Calculated properties

Compound & Functional & Interfacial distance [Å] \\
\hline
rhombohedral perovskite-structured LaAlO$_3$ (11$\bar{2}$0) covered by Na (110) & r2SCAN+rVV10 & 1.73 \\